Calculated properties

1. CdHgTe2 in P3m1, (11-20) surface, 9.2 Å film: r2SCAN+rVV10 EA 4.00 eV
2. ordered GaSe0.5S0.5, 2D slab: HSE06 hybrid DFT EA 3.43 eV
3. Mg3Bi2 (magnesium bismuthide) in No. 167, (0001) slab, 14.3 Å slab: MS-PBEl EA 4.56 eV
4. MgZnO2 in P4/nmm, (100) surface, 4.5 Å film: HSE06 hybrid DFT EA 3.66 eV
5. TiS2I2 in No. 2, 2D slab, 1L nanosheet: HISS EA 4.55 eV
6. HBiSe2O6 in No. 36, 2D slab, 2L: HLE16 (remark: doubtful) EA 4.18 eV
7. BaZn2Sb2 (11-20) surface in No. 164, 9.1 Å slab: DFT-LDA EA 3.08 eV
8. CsNaPo (100) surface in No. 129, 13.4 Å slab: HSEsol EA 2.23 eV
9. Ti2GeO6 in C2/c, (010) surface, 12.3 Å film: r2SCAN meta-GGA EA 3.26 eV
10. CdZn2O3 (010) surface in No. 9, 15.1 Å slab: HSE06 hybrid DFT EA 4.41 eV
11. SrAu2SiSe4 (100) surface in No. 23, 13.1 Å slab: DFT (PBEsol) EA 3.74 eV
12. LuNbO4 (lutetium niobate) in No. 12, (001) slab, 20.2 Å slab: r2SCAN meta-GGA EA 4.34 eV
13. MoReS2Te2 (110) surface in No. 44, 10.0 Å slab: r2SCAN meta-GGA EA 4.43 eV
14. tetragonal CsAgCl2 (001) surface, 9.7 Å slab: mBEEF EA 2.41 eV
15. K2Mg2Si2O7 in P-31m, (10-10) surface, 8.8 Å film: r2SCAN+rVV10 EA 0.58 eV
16. KPF6 (potassium hexafluorophosphate) in No. 148, (11-20) slab, 14.6 Å slab: HSE06 hybrid DFT EA 1.27 eV